Simulation summary

1. TS geometry for migration of atomic fluorine into the CoSi$_2$(111) surface terminated by Si, the most weakly bound atom of an adsorbed layer of 10.1 F atoms/nm² (5 per cell), with the others left on the surface, between its most stable site up to 2.58 Å deep and that 2.58 to 5.16 Å deep: rev-vdW-DF2 height of F above the clean surface's top atoms -2.71 Å, distance from F to the nearest Si 1.70 Å, distance from F to the nearest Co 2.04 Å, distance from F to the nearest other F of the layer 4.62 Å, Bader charge of F -0.92 e
2. F in place of one Rh atom in the top plane of the Rh(111) surface, F relaxes off the site: rev-vdW-DF2 height of F above the clean surface's top atoms 1.45 Å, displacement of F from the lattice site 2.24 Å, distance from F to the nearest Rh 2.11 Å, Bader charge of F -0.60 e, largest displacement of a host atom 0.05 Å
3. CoSi(100) slab with one F atom substituted at the Si site 0.6 Å below its Co/Si-terminated surface, off-site relaxation of F: rev-vdW-DF2 (remark: metastable, as the impurity lies lower away from the site) height of F above the clean surface's top atoms 0.72 Å, displacement of F from the lattice site 1.75 Å, distance from F to the nearest Co 1.92 Å, Bader charge of F -0.69 e, largest displacement of a host atom 0.11 Å
4. F in place of one Ni atom 2.1 Å below the Al/Ni-terminated NiAl(110) surface: rev-vdW-DF2 height of F above the clean surface's top atoms -2.03 Å, displacement of F from the lattice site 0.67 Å, distance from F to the nearest Al 1.97 Å, Bader charge of F -1.01 e, largest displacement of a host atom 0.29 Å
5. fluorine substituting for a single nickel atom 4.4 Å beneath the nickel-terminated (100) surface of delta-Ni$_2$Si, shortest axis b, longest axis c: rev-vdW-DF2 height of F above the clean surface's top atoms -4.06 Å, displacement of F from the lattice site 0.62 Å, distance from F to the nearest Si 1.80 Å, Bader charge of F -0.89 e, largest displacement of a host atom 0.27 Å
6. F_Al in IrAl(110) (Al/Ir-terminated, site depth 4.4 Å): rev-vdW-DF2 height of F above the clean surface's top atoms -4.45 Å, displacement of F from the lattice site 0.06 Å, distance from F to the nearest Ir 2.61 Å, distance from F to the nearest Al 2.92 Å, Bader charge of F -0.69 e, largest displacement of a host atom 0.13 Å
7. subsurface fluorine occupying an interstitial position in Mo(110), F: 1.8 at./nm², strongest-binding site 2.15–4.3 Å deep: rev-vdW-DF2 height of F above the clean surface's top atoms -3.66 Å, distance from F to the nearest Mo 2.04 Å, Bader charge of F -0.81 e
8. F in place of one Si atom 0.3 Å below the Si-terminated C49-TiSi2(021) surface, axes a < c < b, F relaxes off the site: rev-vdW-DF2 (remark: the real surface would probably be partly covered by its own adatoms) height of F above the clean surface's top atoms 0.75 Å, displacement of F from the lattice site 1.83 Å, distance from F to the nearest Ti 1.80 Å, Bader charge of F -0.65 e, largest displacement of a host atom 0.26 Å
9. NiSi(111) slab with one F atom substituted at the Si site 0.3 Å below its Ni/Si-terminated surface, axis convention b < a < c, F relaxes away from the substitutional site: rev-vdW-DF2 (remark: metastable, as the impurity lies lower away from the site) height of F above the clean surface's top atoms 0.59 Å, displacement of F from the lattice site 1.17 Å, distance from F to the nearest Ni 1.94 Å, Bader charge of F -0.67 e, largest displacement of a host atom 0.18 Å
10. W(100) with one W atom 3.1 Å below the surface replaced by F, off-site relaxation of F: rev-vdW-DF2 height of F above the clean surface's top atoms -3.10 Å, displacement of F from the lattice site 1.02 Å, distance from F to the nearest W 2.24 Å, Bader charge of F -0.78 e, largest displacement of a host atom 0.09 Å
11. subsurface fluorine occupying an interstitial position in Ir(111), 5.2 F/nm² adlayer (3 per cell), weakest-bound atom placed in its most stable position 2.15 to 4.3 Å beneath the surface, all others adsorbed: rev-vdW-DF2 (remark: metastable, as a structure with a displaced host atom lies over 1 eV lower) height of F above the clean surface's top atoms -3.51 Å, distance from F to the nearest Ir 1.99 Å, distance from F to the nearest other F of the layer 6.47 Å, Bader charge of F -0.62 e
12. transition state for inward diffusion of F at Al$_3$Sc(111) with mixed Al/Sc termination, 1.1 × 10¹⁴ F atoms/cm², between the preferred subsurface site in the top 2.15 Å and the preferred site 2.15–4.3 Å deep: rev-vdW-DF2 height of F above the clean surface's top atoms -2.69 Å, distance from F to the nearest Al 1.89 Å, distance from F to the nearest Sc 2.20 Å, Bader charge of F -1.08 e
13. Al(111) with one Al atom 2.4 Å below the surface replaced by F, off-site relaxation of F: rev-vdW-DF2 (remark: metastable, as the impurity lies lower away from the site) height of F above the clean surface's top atoms -1.60 Å, displacement of F from the lattice site 1.68 Å, distance from F to the nearest Al 2.01 Å, Bader charge of F -1.06 e, largest displacement of a host atom 0.45 Å
14. Ru(10$\bar{1}$0) with one Ru atom 4.6 Å below the surface replaced by F: rev-vdW-DF2 height of F above the clean surface's top atoms -4.35 Å, displacement of F from the lattice site 0.63 Å, distance from F to the nearest Ru 2.22 Å, Bader charge of F -0.69 e, largest displacement of a host atom 0.09 Å
15. Ti(0001) with one Ti atom 2.2 Å below the surface replaced by F, off-site relaxation of F: rev-vdW-DF2 (remark: magnetic, but relaxed without spin; metastable, as a structure with a displaced host atom lies over 1 eV lower) height of F above the clean surface's top atoms -1.38 Å, displacement of F from the lattice site 1.13 Å, distance from F to the nearest Ti 2.10 Å, Bader charge of F -0.88 e, largest displacement of a host atom 0.68 Å
16. F_Al in Al$_3$Ti(110) (Al-terminated, top-plane site), off-site relaxation of F: rev-vdW-DF2 height of F above the clean surface's top atoms 0.62 Å, displacement of F from the lattice site 1.88 Å, distance from F to the nearest Al 1.78 Å, distance from F to the nearest Ti 2.17 Å, Bader charge of F -0.88 e, largest displacement of a host atom 0.17 Å
17. Cu(111) with one Cu atom 4.1 Å below the surface replaced by F: rev-vdW-DF2 height of F above the clean surface's top atoms -4.57 Å, displacement of F from the lattice site 0.42 Å, distance from F to the nearest Cu 2.27 Å, Bader charge of F -0.73 e, largest displacement of a host atom 0.06 Å
18. atomic F on the Al-terminated γ-TiAl(110) surface, indices of the four-atom cell, 1.5 F atoms/nm², most stable site: rev-vdW-DF2 height of F above the clean surface's top atoms 1.28 Å, distance from F to the nearest Al 1.90 Å, Bader charge of F -0.98 e
19. F in place of one Mo atom 0.6 Å below the Si-terminated Mo3Si(110) surface, F relaxes off the site: rev-vdW-DF2 (remark: metastable, as the impurity lies lower away from the site) height of F above the clean surface's top atoms -0.02 Å, displacement of F from the lattice site 1.70 Å, distance from F to the nearest Mo 2.16 Å, Bader charge of F -0.71 e, largest displacement of a host atom 0.13 Å
20. subsurface interstitial F under the Si-terminated TaSi2(10-12) surface, 1.0 F atoms/nm², most stable site up to 2.15 Å deep: rev-vdW-DF2 (remark: a host atom moved far off its site) height of F above the clean surface's top atoms -2.05 Å, distance from F to the nearest Si 1.85 Å, distance from F to the nearest Ta 2.23 Å, Bader charge of F -0.91 e
21. F substituting for one Mo atom at a depth of 3.1 Å in Si-terminated tetragonal MoSi$_2$(112), off-site relaxation of F: rev-vdW-DF2 height of F above the clean surface's top atoms -2.60 Å, displacement of F from the lattice site 0.89 Å, distance from F to the nearest Si 1.76 Å, Bader charge of F -0.94 e, largest displacement of a host atom 0.60 Å
22. the transition state for diffusion of F into the Si-terminated NiSi2(111) surface, 2.0 F atoms/nm², between its most stable site on the surface and that up to 2.58 Å deep: rev-vdW-DF2 (remark: a whole plane shifted sideways, so it may depend on the slab's size) height of F above the clean surface's top atoms -1.51 Å, distance from F to the nearest Si 1.80 Å, Bader charge of F -0.97 e
23. F in place of one Ti atom 0.2 Å below the Si/Ti-terminated Ti5Si3(0001) surface, F relaxes off the site: rev-vdW-DF2 height of F above the clean surface's top atoms 0.92 Å, displacement of F from the lattice site 2.04 Å, distance from F to the nearest Ti 2.01 Å, Bader charge of F -0.74 e, largest displacement of a host atom 0.42 Å